Calculated properties

PBEsol predicts that hexagonal Fe$_{3}$Ge$_{2}$ [P$\bar{6}$m2, No. 187] has a unit-cell parameter a of 3.940 Å, a unit-cell parameter c of 4.829 Å, a ρ$_{calc}$ of 8.000 g/cm³, an average distance from each atom to its closest neighbor of 2.345 Å and a separation of the closest pair of atoms of 2.275 Å.

PBE predicts that orthorhombic GaAl$_{2}$N$_{3}$ [Immm, No. 71] has a unit-cell parameter a of 2.928 Å, a b lattice parameter of 4.139 Å and a unit-cell parameter c of 8.790 Å.